## amorphous SiO2 with 4.1 Si-CH3 per nm², Si atom (in Cl3Si; bonded to 3 Cl, and to O of the surface) of reacted SiCl4 (split into Cl3Si (on O) and Cl (on Si)), coverage 0.69 per nm²
r2SCAN+rVV10 results
remark: one small patch, and a learned potential made the glass; other products may be lower
Si-Cl bond length (min): 2.01 Å
distance from Si to its farthest bonded Cl neighbor: 2.04 Å
Si–O(surf) bond length: 1.60 Å
height h above the top non-H atom of the adsorbate-free slab: -1.4 Å

## amorphous InGaZnO4 of low density (5.24 g/cm³), O atom (bonded to 2 Ga and 1 Zn at 1.82 to 1.94 Å), defect-free, quenched sample 7
LAK on r2SCAN geometries results
remark: such values missed their lab check; a learned potential made the glass
C_Q(¹⁷O): 4.82 MHz

## gadolinium substituted on the zirconium site at the 180° domain wall on (010) in ferroelectric Pca2_1 ZrO2, opposite tetragonal-mode signs in the two domains, no polar-layer offset (locally Pbca), q = -1, defect at nonpolar parent coordinates (0, 0, 0), 54 Å² of DW per defect
LDA on r2SCAN+rVV10 geometries results
remark: not checked against measurements; uncorrected for its images' field, which can attract the wall
defect binding energy at the domain wall, where positive values favour binding: 0.044 eV
energy difference between the two domains (absolute value): 0.000 eV

## Ir_2 cluster adsorbed on W(110), most favorable stacked or standing-up configuration
r2SCAN+rVV10 results
shortest intracluster Ir–Ir distance: 2.31 Å
nearest-neighbour distance to surface W: 2.46 Å
overall charge state of the cluster from Bader charge analysis: -0.96 e
sum of the Hirshfeld spin moments of the cluster atoms: 1.6 μ_B
adhesion energy relative to the free cluster frozen in its supported geometry (positive = bound): 7.00 eV

## diamond cubic elemental silicon, defect pair of a single vacancy and substitutional aluminum, charge -1, spin 1, about D3d symmetry, nucleus: Si with 4 Si at 2.35 to 2.36 Å, 3.96 Å from the atom with the most spin, mean of 12 alike
DD-PBE0 on HSE06 geometries results
remark: the ground state is unsure; the isotropic part lacks core polarization
isotropic hyperfine interaction with the ²⁹Si nucleus: -3.74 MHz
b(²⁹Si) (A∥ = a + 2b): -1.44 MHz

## amorphous oxide with a metal composition of In:Ga:Zn = 2:1:1, In atom (bonded to 5 O; 3.88 Å from the defect) at an O vacancy (charge +2; the missing O was bonded to 1 In, 1 Ga and 2 Zn; nearest metals Zn at 1.9 Å, In at 2.4 Å, Zn at 2.8 Å, Ga at 2.8 Å and Ga at 3.6 Å)
r2SCAN results
remark: such values missed their lab check, which had only other elements; a learned potential made the glass; includes a lasting rearrangement of the glass
C_Q (e²qQ/h) of ¹¹⁵In: -271 MHz
asymmetry parameter η of the electric field gradient tensor: 0.40

## Gd-substituted wurtzite AlN (33.3% cation-site substitution), (0001) film, -1% epitaxial strain, one Al32Gd16N48 SQS supercell, single-domain state
LDA results
remark: not checked against measurements
second-order elastic constant C11: 246 GPa
second-order elastic constant C12: 135 GPa
second-order elastic constant C13: 129 GPa
second-order elastic constant C33: 244 GPa
second-order elastic constant C44: 59 GPa

## one Ag atom on free-standing monolayer h-BN with a six-atom hole (one ring), where it lands
r2SCAN+rVV10 results
Bader charge of Ag: 0.34 e
Hirshfeld moment on Ag: 0.30 μ_B
total spin moment M_tot: 1 μ_B
distance of closest approach between Ag and B atoms: 2.17 Å

## NbAs [I41md], free-standing 1.13 nm thick (112) film, 10 atomic layers, unlike faces with the top one Nb-terminated, 300 K, current along [1-10]
RPBE on rescaled r2SCAN geometries results
remark: not checked against measurements; functionals differ widely on its moments
width-normalized ballistic conductance at ΔE_F = -0.2 eV: 1.48 G₀/nm
width-normalized ballistic conductance at ΔE_F = -0.1 eV: 1.88 G₀/nm
width-normalized ballistic conductance at ΔE_F = +0.1 eV: 2.26 G₀/nm
width-normalized ballistic conductance at ΔE_F = +0.2 eV: 2.88 G₀/nm

## cleavage of hydrogen from surface-bound SiH2F, with SiHF and H both staying adsorbed, on tetragonal MoSi2(112) terminated by silicon
harmonic transition-state theory on RPBE//rev-vdW-DF2 results
remark: the path may rise further; only an estimate, as no saddle converged
200 °C forward rate constant, log10(k/s⁻¹): 4.8
300 °C forward rate constant, log10(k/s⁻¹): 6.1
400 °C forward rate constant, log10(k/s⁻¹): 7.0
common logarithm of the rate constant of the back reaction in s⁻¹ per site, at 300 °C and unit coverages: 5.2

## amorphous In-Ga-Zn oxide (In:Ga:Zn = 1:1:2), O atom (neighbours Ga at 1.86 Å (which has 4 O), Zn at 1.93 Å (4 O), In at 2.08 Å (4 O); 2.6 Å from the defect) at interstitial H (charge -1; as H on metal; nearest metals Zn at 1.7 Å, In at 1.9 Å, Ga at 2.9 Å, Zn at 3.4 Å and Zn at 3.5 Å)
LAK on r2SCAN geometries results
remark: such values missed their lab check; a learned potential made the glass; usually not the lowest form at this charge
C_Q(¹⁷O): 3.55 MHz
asymmetry parameter η of the electric field gradient tensor: 0.63

## the gas-phase dissociative electron attachment e⁻ + W(CO)2(NH3) → W(CO)2⁻ + NH3
CCSD(T)//ωB97X-D3(BJ) results
remark: not checked against measurements
thermochemical threshold at 0 K: -0.30 eV

## breaking of the Si-Si dimer bond of SiH-Si by HF2⁻ in aqueous solution (silicon modeled as a nine-atom Si(100) cage, terminated with H), extra explicit waters: 3, etchant: 1 M, mechanism: associative
ωB97M-V/SMD//B3LYP-D4 results
remark: this method missed its lab check
E_el(reactant complex) − E_el(separated reactants): -24.3 kJ/mol
ΔE‡_el (separated reactants → TS1, Si-F bond formation): 12.8 kJ/mol
relative electronic energy of the first intermediate (adduct, separated reactants = 0): 5.1 kJ/mol
electronic energy ΔE of intermediate 2 (after bond scission, with a new group bound to the centre) referenced to the free reactants: 13.4 kJ/mol
electronic energy of the hydrogen-transfer transition state (TS3) referenced to the infinitely separated reactants: 33.6 kJ/mol
product complex (PC) electronic energy relative to infinitely separated reactants: -118.8 kJ/mol

## OH-terminated amorphous Al2O3 (7.2 OH nm⁻²), surface O atom (bonded to H and 2 Al; donating an H bond to O; 2.5 Å below the adsorbate-free surface's top heavy atom) beside reacted CF3COOH (split into C2F3O2 (on Al) and H (on O)), adsorption density 0.90 nm⁻²
r2SCAN+rVV10 results
remark: one small patch, and a learned potential made the glass; the surface is metastable, as it has a lower form; other products may be lower
O-H bond distance: 1.02 Å
O-Al bond length (min): 1.80 Å
distance from O to its farthest bonded Al neighbor: 1.81 Å
d(H···O) of the donated H-bond: 1.61 Å

## HfZrO4 [Pc], C on O's site, an ordered alloy, in its lowest form at each charge
r2SCAN results
remark: not checked against measurements
minimum principal component of the elastic dipole tensor, charge state -2, Fermi level at the valence band maximum (positive for expansion): 4.3 eV
P_2 (principal elastic dipole components ordered P_1 ≤ P_2 ≤ P_3, positive = expansive), q = -2, E_F = E_VBM: 14.5 eV
largest principal value of the elastic dipole tensor in charge state -2 with the Fermi level at the VBM (positive for lattice expansion): 15.5 eV

## gaseous Ir(C5Me5)(CO), name: carbonyl(pentamethylcyclopentadienyl)iridium
binary-encounter-Bethe (BEB) theory on Hartree-Fock orbitals with an ωB97M-V threshold results
remark: not checked against measurements; Hartree-Fock's electronic state may differ from DFT's; a ground state's spin is unsure
total electron-impact ionization cross section at 8 eV: 0.449 Å²
total electron-impact ionization cross section at 10 eV: 1.26 Å²
total electron-impact ionization cross section at 12 eV: 2.55 Å²
total electron-impact ionization cross section at 15 eV: 4.95 Å²
total electron-impact ionization cross section at 20 eV: 11.2 Å²
total electron-impact ionization cross section at 30 eV: 21.1 Å²